First-principles data

one Co atom on free-standing graphene with a six-atom hole (one ring) whose 6 rim atoms are replaced by N (where it lands) was studied in r²SCAN+rVV10 (remark: the spin state depends on the k-mesh), where its Hirshfeld moment of Co equals 2.30 μB and its net spin moment equals 2.99 μB.

one Co atom on free-standing monolayer 1T-HfSe2 with one Se vacancy in the upper face (at the transition state for passing through) was studied in r²SCAN+rVV10 (remark: the spin state depends on the k-mesh), where its Hirshfeld moment of Co equals 1.79 μB and its net spin moment equals 1 μB.

Within r²SCAN+rVV10, Co single atom on free-standing 1L 1T-PtSe2 with one V_Pt (at its adsorption site for approach from above) (remark: the spin state depends on the k-mesh) is found to have a Hirshfeld moment of Co of 2.07 μB and a net spin moment of 3 μB.